Computed values

Within GGA-PBE, trigonal Ge2 Ir2 Ni1 Si1 (space group #156) (lattice fixed to that of Co2NiGe2Si) is found to have a N(E) within ~0.2 eV of E_F of 0.249 states/eV per atom. Within GGA-PBEsol, a 2D form of ordered W0.25Mo0.75Se0.25Te1.75 (remark: doubtful: it includes the strain energy of another functional's geometry) is found to have a formation energy of -0.21 eV per atom. Within PET-OMAD-S (machine-learned potential), Zr4Si3Ge (space group P2/m) is found to have a bulk modulus B of 118 GPa. trigonal Ga2 N1 P1 (space group #156) (at 5 gigapascals) was studied in GGA-PBEsol, where its cell parameter a equals 3.450 Å, its c equals 5.777 Å, its ρ equals 5.144 g/cc and its mean nearest-neighbor separation equals 2.040 Å. LiAgTe (space group P4/nmm) was studied in MACE-MPA-0 (machine-learned potential), where its V/N equals 21.5 Å^3/atom. trigonal C2 Mo1 Si1 (space group #156) (+1.5% isotropic strain within the (11-20) plane) was studied in GGA-PBEsol, where its cell parameter a equals 3.125 Å, its c equals 16.71 Å, its ρ equals 5.290 g/cc, its mean nearest-neighbor separation equals 1.927 Å, its minimum first-shell distance around Si equals 1.886 Å and its maximum first-shell bond length around silicon equals 1.959 Å. triclinic ordered Sn0.25Ge0.25Si0.5O2 (space group #1) (-3% isotropic strain within the (001) plane) was studied in HSE06@PBE, where its calculated smallest direct gap equals 5.061 eV. Within revPBE, rhombohedral As2 Sc1 V1 (space group #166) (+1.6% isotropic strain within the (0001) plane) is found to have a N(E) within ~0.2 eV of E_F of 0.909 states/eV per atom, a mean Fermi velocity ⟨v_F⟩ of 2.134 10⁵ m/s, a spin polarisation of the electronic states near the Fermi level of 78.11 % and a maximum site-projected spin moment of 1.646 μB. Within r²SCAN+rVV10, Hg2SSe (space group P-4m2) is found to have a V/N of 27.5 Å^3/atom. Within GGA-PBEsol, TiWC2 (space group P4/mmm) is found to have an elastic stiffness constant C13 of 117.1 GPa, an elastic stiffness constant C33 of 807.4 GPa, an elastic stiffness constant C44 of 191.9 GPa, a ν_H of 0.220, an aggregate compressional wave velocity V_P of 7.825 km/s and a polycrystalline transverse sound velocity of 4.687 km/s. Within GGA-PBEsol, Al3PAsSb (space group Cm) is found to have a Hill shear modulus of 37.13 GPa, a Young's modulus (Voigt–Reuss–Hill average) of 94.48 GPa, a ν_H of 0.272, a Vickers hardness H_V from an empirical formula of 5.606 GPa and an aggregate compressional wave velocity V_P of 5.760 km/s. trigonal ordered Na1.5Li1.5P (space group #156) was studied in GGA-PBE, where its formation energy equals -0.46 eV per atom. Within GGA-PBEsol, tetragonal Ir1 Sc1 Si3 (space group #107) (lattice fixed to that of LaIrSi3) is found to have a N(E) within ~0.2 eV of E_F of 0.323 states/eV per atom. Within GGA-PBEsol, a 2D form of Pb1 S2 Se2 Sn3 (-1.5% in-plane biaxial strain) is found to have a mean nearest-neighbor separation of 2.662 Å, a z_max − z_min of the atomic positions of 2.924 Å, a minimum first-shell distance around Pb of 2.685 Å and a maximum first-shell bond length around lead of 2.991 Å. hexagonal Ge3 K1 O9 V1 (space group #188) was studied in r2SCAN meta-GGA, where its net spin moment equals 0.00 Bohr magnetons per atom. Within r2SCAN meta-GGA, a sheet of FeCl2 is found to have an electron work function of 5.37 eV.